{"formula": "NaOH", "case": "P_O center in a sheet, dopant: P, 25%", "xc": "GGA-PBEsol", "total spin magnetic moment of the cell [μ_B]": 1, "maximum local spin moment [μ_B]": 0.311}
{"formula": "BaAg2TiS4", "sg": "I222, orthorhombic", "case": "neutral Ti_Ag center, 32-atom host supercell", "xc": "r2SCAN+D3(BJ)", "total spin magnetic moment of the cell [μ_B]": 3, "maximum local spin moment [μ_B]": 1.170}
{"formula": "vacancy-ordered double perovskite Cs2PdI6", "case": "neutral Va_Cs center, 36-atom host supercell", "xc": "r²SCAN", "remark": "doubtful: the moment doesn't fit the electron count, so bands are partly filled on this k-mesh", "total spin magnetic moment of the cell [μ_B]": 1.669, "maximum local spin moment [μ_B]": 0.049}
{"formula": "In2Al3As4Sb", "sg": "R3m, rhombohedral", "case": "neutral Va_In center (next to 3 As and 1 Sb), 30-atom host supercell", "xc": "GGA-PBEsol", "remark": "doubtful", "total spin magnetic moment of the cell [μ_B]": 0.003, "maximum local spin moment [μ_B]": 0.000}
{"formula": "In2Ga2AlN5", "sg": "Imm2, orthorhombic", "case": "C_N center (next to 2 Al and 2 In), dopant: C, 10%", "xc": "PBE+D3(BJ)", "remark": "doubtful: the moment doesn't fit the electron count, so bands are partly filled on this k-mesh", "total spin magnetic moment of the cell [μ_B]": 0.875, "maximum local spin moment [μ_B]": 0.208}
{"formula": "zinc-blende InSb", "case": "Cd_In center, 1 of 16 replaced", "xc": "B3LYP", "remark": "doubtful: the k-mesh, or the interpolation on it, may be too coarse", "total spin magnetic moment of the cell [μ_B]": 3, "maximum local spin moment [μ_B]": 0.121}
{"formula": "Cs2AgAlCl6", "sg": "Fm-3m, cubic", "case": "neutral Va_Ag center, 40-atom host supercell", "xc": "r²SCAN", "total spin magnetic moment of the cell [μ_B]": 0.999, "maximum local spin moment [μ_B]": 0.145}
{"formula": "WVS4", "sg": "P-6m2, hexagonal", "case": "Sb_W center, 1 of 4 replaced", "xc": "HSE", "total spin magnetic moment of the cell [μ_B]": 4.318, "maximum local spin moment [μ_B]": 1.091}
{"formula": "In4TeSeS2", "sg": "P3m1, trigonal", "case": "Bi_Se center, 1 of 4 replaced", "xc": "PBE+D3", "remark": "doubtful", "total spin magnetic moment of the cell [μ_B]": 0.312, "maximum local spin moment [μ_B]": 0.034}
{"formula": "GaAl3N4", "sg": "P-42m, tetragonal", "case": "Pb_Ga center, biaxial ε_∥ = -3% on (001), doping level 1/4", "xc": "GGA-PBEsol", "total spin magnetic moment of the cell [μ_B]": 0.969, "maximum local spin moment [μ_B]": 0.147}
{"formula": "MgZn3O4", "sg": "Amm2, orthorhombic", "case": "Mn_Zn center (site 1 of 2), 1 of 12 replaced", "xc": "AM05", "total spin magnetic moment of the cell [μ_B]": 5, "maximum local spin moment [μ_B]": 4.484}
{"formula": "In2Ga3As3Sb2", "sg": "Cm", "case": "neutral As vacancy (site 3 of 3), 30-atom cell", "xc": "WC", "remark": "doubtful", "total spin magnetic moment of the cell [μ_B]": 0.121, "maximum local spin moment [μ_B]": 0.019}
{"formula": "W2S3Se", "sg": "R3m, rhombohedral", "case": "Cl_S center (site 1 of 3), 1 of 12 replaced", "xc": "PBE+D3(BJ)", "remark": "doubtful", "total spin magnetic moment of the cell [μ_B]": 0.238, "maximum local spin moment [μ_B]": 0.042}
{"formula": "HfZrTiGeO8", "sg": "I-4, tetragonal", "case": "neutral Li_i center, 24-atom host supercell", "xc": "r²SCAN", "total spin magnetic moment of the cell [μ_B]": 1, "maximum local spin moment [μ_B]": 0.435}
{"formula": "MnCr2S4", "sg": "I41/amd, tetragonal", "case": "neutral Cr_Mn center, 28-atom host supercell", "xc": "SCAN", "remark": "doubtful", "total spin magnetic moment of the cell [μ_B]": 42.95}
{"formula": "MgCdZnTe3", "sg": "P3m1, trigonal", "case": "Sb_Te center (next to 4 Cd), 1 of 18 replaced", "xc": "GGA-PBEsol", "remark": "doubtful: the moment doesn't fit the electron count, so bands are partly filled on this k-mesh", "total spin magnetic moment of the cell [μ_B]": 0.556, "maximum local spin moment [μ_B]": 0.086}
{"formula": "CdMg7S6Te2", "sg": "P3m1", "case": "Au substituting for Mg (site 3 of 7), 14.3% Au", "xc": "r²SCAN", "remark": "doubtful", "total spin magnetic moment of the cell [μ_B]": 0.118, "maximum local spin moment [μ_B]": 0.037}
{"formula": "SnGeO4", "sg": "P-421m", "case": "neutral Sn vacancy, 24-atom cell", "xc": "GGA-PBEsol", "total spin magnetic moment of the cell [μ_B]": 3.969, "maximum local spin moment [μ_B]": 0.500}
{"formula": "YInO3", "sg": "R32, rhombohedral", "case": "P_O center (site 1 of 2), 1 of 18 replaced", "xc": "PW91", "total spin magnetic moment of the cell [μ_B]": 1, "maximum local spin moment [μ_B]": 0.273}
{"formula": "α-quartz SiO2", "case": "Ga_Si center, 1 of 9 replaced", "xc": "GGA-PBE", "total spin magnetic moment of the cell [μ_B]": 1, "maximum local spin moment [μ_B]": 0.136}
{"formula": "Pb2TeS", "sg": "R-3m, rhombohedral", "case": "C_S center, -1.5% (0001) biaxial strain ({111} of the parent cubic lattice), 1 out of 7 replaced", "xc": "GGA-PBE", "remark": "doubtful", "total spin magnetic moment of the cell [μ_B]": 0.495, "maximum local spin moment [μ_B]": 0.074}
{"formula": "WMo3S6Se2", "sg": "P3m1, trigonal", "case": "neutral Va_Mo center (site 3 of 3), 36-atom host supercell", "xc": "GGA-PBE", "total spin magnetic moment of the cell [μ_B]": 0.001, "maximum local spin moment [μ_B]": 0.000}
{"formula": "SnPtS4", "sg": "P-3m1", "case": "I substituting for S (next to 3 Pt), 1 in 16", "xc": "r2SCAN+D3(BJ)", "remark": "doubtful: the moment doesn't fit the electron count, so bands are partly filled on this k-mesh", "total spin magnetic moment of the cell [μ_B]": 0.813, "maximum local spin moment [μ_B]": 0.163}
{"formula": "wurtzite AlN", "sg": "P63mc", "case": "Sn substituting for Al, 1 in 18", "xc": "GGA-PBEsol", "total spin magnetic moment of the cell [μ_B]": 0.926, "maximum local spin moment [μ_B]": 0.173}
{"formula": "Mg2SnSiO6", "sg": "R3, rhombohedral", "case": "Ga_Si center, 1 of 4 replaced", "xc": "LDA", "total spin magnetic moment of the cell [μ_B]": 0.933, "maximum local spin moment [μ_B]": 0.078}
{"formula": "Mg3H2Cl4", "sg": "I4/mmm, tetragonal", "case": "neutral Va_Mg center (6-fold site), 36-atom host supercell", "xc": "GGA-PBEsol", "total spin magnetic moment of the cell [μ_B]": 2}
{"formula": "In2Ga2SSe3", "sg": "P3m1, trigonal", "case": "As_Se center (site 2 of 3), dopant: As, 8.33%", "xc": "LDA", "remark": "doubtful: the moment doesn't fit the electron count, so bands are partly filled on this k-mesh", "total spin magnetic moment of the cell [μ_B]": 0.556, "maximum local spin moment [μ_B]": 0.047}
{"formula": "Sn3N4", "sg": "P31c, trigonal", "case": "Bi_Sn center (site 1 of 2), 1 of 12 replaced", "xc": "PW91", "remark": "doubtful", "total spin magnetic moment of the cell [μ_B]": 0.379, "maximum local spin moment [μ_B]": 0.069}
{"formula": "CsVBr3", "sg": "P63/mmc, hexagonal", "case": "neutral Va_V center, 30-atom host supercell", "xc": "GGA-PBE", "remark": "not the ground state", "total spin magnetic moment of the cell [μ_B]": 13, "maximum local spin moment [μ_B]": 2.681}
{"formula": "GaAlP2", "sg": "P-4m2, tetragonal", "case": "neutral Va_Ga center, 32-atom host supercell", "xc": "AM05", "remark": "doubtful: the moment doesn't fit the electron count, so bands are partly filled on this k-mesh", "total spin magnetic moment of the cell [μ_B]": 1.877, "maximum local spin moment [μ_B]": 0.323}
{"formula": "WMoS3Te", "sg": "P3m1", "case": "Sb substituting for W, 1 in 4", "xc": "r2SCAN+rVV10", "remark": "doubtful", "total spin magnetic moment of the cell [μ_B]": 0.252, "maximum local spin moment [μ_B]": 0.065}
{"formula": "MgSe2O5", "sg": "Pbcn, orthorhombic", "case": "In_Se center, 1 of 8 replaced", "xc": "LDA", "total spin magnetic moment of the cell [μ_B]": 1, "maximum local spin moment [μ_B]": 0.275}